Simulation summary

[r²SCAN+SOC] BeCd₄S₄Se (R3m, no. 160): calculated smallest direct gap = 1.275 eV